Calculated properties

* ZrSiN2 (space group P4/mmm): DFT-PBEsol (remark: without LO-TO splitting) highest optical phonon frequency at Γ 539 1/cm